Calculated properties

formula  symmetry  system  theory  remark  result
B1 MgO  -  pair made of F incorporated on the O sublattice and Sc incorporated on the Mg sublattice  r2SCAN  -  association energy (energy released on pairing) for (F$_\text{O}$-Sc$_\text{Mg}$)$^{2+}$ formed from F$_\text{O}^{+}$ + Sc$_\text{Mg}^{+}$ -0.71 eV; association energy (energy released on pairing) for (F$_\text{O}$-Sc$_\text{Mg}$)$^{+}$ formed from F$_\text{O}^{+}$ + Sc$_\text{Mg}^{0}$ 0.04 eV
AuAsO$_{4}$  C2/c  O vacancy defect, 8f (0.18, 0.09, 0.78)  r2SCAN with HSE06 band edges  further charges may be stable  no-phonon line energy for hole trapping by the defect in charge state -1 3.12 eV; Franck–Condon shift for hole capture at charge -1 0.58 eV; average phonon energy for hole capture in charge state -1 61 meV; lower bound on the electron–phonon coupling strength (Huang–Rhys S) for hole capture at defect charge -1 9.6; classical barrier ΔE$_{b}$ for non-radiative hole capture in the -1 charge state 2.76 eV; luminescence band maximum for radiative capture of a hole by the defect with charge -1 2.53 eV
TiNb$_{2}$C$_{2}$  C2/c  neutral C vacancy defect, in the carbon-rich limit  r2SCAN  -  energy of formation 2.27 eV
LiZn(CO$_{3}$)(OH)  Pmn2$_{1}$  pair of Li_Zn and Zn_Li antisite defects, charge: 0  r2SCAN  -  E$_{f}$ (close antisite pair) 0.65 eV
BaGa$_{4}$O$_{7}$  Pmn2$_{1}$  Mg incorporated on the Ga sublattice, Wyck. 4b, frac. coords. 0.25 0.19 0.48  HSE06  -  triple donor level (3+/2+) above E$_{v}$ 0.52 eV; triple donor level (3+/2+) below E$_{c}$ 4.06 eV; acceptor level (0/-) above E$_{v}$ 1.03 eV; acceptor level (0/-) below E$_{c}$ 3.56 eV
HgTe  P3$_{2}$21  Te-on-Hg antisite  r2SCAN+rVV10 with HSE06 band edges  further charges may be stable  luminescence band width at 300 K for capture of a hole by the defect with charge -2 0.23 eV
Sc$_{2}$(CN$_{2}$)$_{3}$  R$\bar{3}$c  Mg incorporated on the Sc sublattice  r2SCAN with HSE06 band edges  further charges may be stable  no. of unpaired e⁻ (charge 0) 1; no. of unpaired e⁻ (charge -1) 0.00
ordered CaTe$_{0.2}$Se$_{0.8}$  I4/m  (110) surface, outermost layer CaTe, subsurface CaSe, from the bulk band edges  r2SCAN+rVV10  -  electron affinity χ 3.11 eV